HNaS in P21/m, no. 11 by PBEsol+D3(BJ) => E − E(Pbcm) -1.53 meV per atom